1. Hf₂ZrTiO₈ [Pm], -1.5% (001) biaxial strain: PBEsol V/N 10.9 Å3/atom
2. RbMn2VO7 [P2/c]: PBE+U maximum site-projected spin moment 2.910 μ_B
3. eitelite Na₂MgC₂O₆, at p = 7.5 GPa: PBE conduction-band effective mass 1.27 mₑ
4. TiSnTeSSe₂, two-dimensional structure, under an in-plane biaxial strain of +1%: PBE mean nearest-neighbour (NN) spacing 2.577 angstrom, thickness excluding van der Waals radii 3.624 angstrom, smallest first-neighbour distance of titanium 2.312 angstrom, longest center-to-vertex distance in the Ti coordination polyhedron 2.958 angstrom